DFT results

LDA predicts that Cs2HgSnTe4(100) (space group I-42m) (9.0 Å film) has an electron affinity χ of 3.95 eV. PBEsol gives the (100) surface of LaNaO$_4$Ti (space group P4/nmm) (3.7 Å thick) an electron affinity χ of 2.06 eV. TASK gives the (010) surface of BaScAuSe3 (space group P21/m) (8.1 Å film) an electron affinity χ of 2.44 eV. LDA gives the (11$\bar{2}$0) surface of rubidium hexafluorohafnate (Rb$_2$HfF$_6$) (space group P$\bar{3}$m1) (6.1 Å thick) an electron affinity χ of 1.44 eV. TPSS predicts that the (100) surface of RbAu2AsS4 (space group I222) (9.3 Å film) has an electron affinity χ of 4.05 eV. r2SCAN gives the (010) surface of HgZnSeTe (space group Pmn21) (8.7 Å film) an electron affinity χ of 3.91 eV. HSE12s+SOC gives a (100)-oriented slab of GeO$_4$Ti (~9 Å thick, indexed on the ordered crystal's axes, outermost Ti replaced by Sn) an electron affinity χ of 4.30 eV. r²SCAN+D3(BJ) gives a 2D sheet of MgPSe$_3$ (space group R$\bar{3}$) (1-layer) an electron affinity χ of 3.76 eV.